Simulation summary

Q: What does WC give for a neutral Si-on-Ga antisite (4-fold site) in BaGa3Si [I4mm] (45-atom cell, from the pure elements) (remark: doubtful: it includes the strain energy of another functional's geometry)?
A: The formation energy is 0.54 eV.

Task: estimate the r²SCAN+D3(BJ) result for a Mo substitutional on W (Mo_W) (site 1 of 3) in TaW3Se7Te [P3m1] (16.7% Mo doping) (remark: doubtful: the cells may be in different spin or electronic states, so their differences needn't come from the stated change).
Answer: density of states within about 0.4 eV of the Fermi level 0.191 states/eV per atom

Q: What does GGA-PBEsol give for Pt substituting for Si (10-fold site) in Ta5Si3 [Fmmm] (1 in 12)?
A: The density of states within about 0.4 eV of the Fermi level is 0.350 states/eV per atom.

Task: estimate the r²SCAN result for Nb5IrRh4(1 1 0) [P4/mmm] (film thickness 8.0 Å).
Answer: surface energy 2.68 J/m²